Compound & System & Functional & Harmonic wavenumber (64-site cell, one k-point) [cm-1] \\
\hline
c-Si & complex of a nitrogen substitutional and a nitrogen substitutional, charge 0, D3d symmetry, local vibrational mode: the highest of 2, shared by the defect's N and N, 2-fold degenerate & HSE06 at r2SCAN's lattice & 687 \\